Compound & Symmetry & Method & Electron effective mass [m_0] \\
\hline
Mg$_{2}$SiGeO$_{6}$ & Cm, monoclinic & GGA-PBE & 0.37 \\
In$_{3}$Al$_{2}$As$_{4}$Sb & Cm, monoclinic & GGA-PBEsol & 0.03 \\